{"formula": "C2H7NS", "sg": "Cc, monoclinic", "case": "at 4.5 GPa", "xc": "HSEsol", "computed band gap E_g [eV]": 5.08}
{"formula": "Ni2AlIn", "sg": "Pmma, orthorhombic", "case": "applied [010]–[100] shear of +2.4%", "xc": "HSE", "computed band gap E_g [eV]": 0.00}
{"formula": "Zr2CoNi3Ge3", "sg": "Amm2, orthorhombic", "xc": "r²SCAN", "computed band gap E_g [eV]": 0.00}
{"formula": "Sc4Se4TeS", "sg": "C2/m", "xc": "HSE", "computed band gap E_g [eV]": 1.93}